Calculated properties

## O18Re5Ti (space group P-3m1)
r2SCAN, from the optical spectrum results
Drude plasma frequency: 3.91 eV

## Ca3LaO4 (space group I4132)
r2SCAN, from the optical spectrum results
Drude plasma frequency: 2.43 eV